Simulation summary

SrTiO3 (perovskite, 8 f.u. cell, 6 Ba in place of Sr, 6 Zr in place of Ti), one SQS model, zero stress, Cm phase, pseudocubic setting a ≤ b ≤ c, monodomain state at 0 K, mechanically clamped
functional: PBEsol
remark: the same calculation in r2SCAN+rVV10 missed its lab check; the cell is polar, so this may be a frozen ferroelectric's response; omits the quantum motion that keeps real SrTiO3 non-polar
smallest principal component of the static permittivity tensor: 48.4
second-largest principal static dielectric constant: 82.4
maximum static dielectric eigenvalue ε_max: 100